w-AlN with 12.5% of the cation sites occupied by Mg and 12.5% by Zr (dopants filling adjacent c-planes in sequence) (stress-free, Al36Mg6Zr6N48 cell) was studied in r²SCAN+rVV10 (remark: this method missed its lab check), where its squared thickness-mode coupling factor k_t² equals 5.8 %. Within r²SCAN+rVV10, B-doped wurtzite Al0.67Sc0.33N with B on 8.33% of cation sites ((0001) film at 0% biaxial strain, one quasi-random Al28Sc16B4N48 cell) (remark: this method missed its lab check) is found to have a squared thickness-mode coupling factor k_t² of 13.6 %.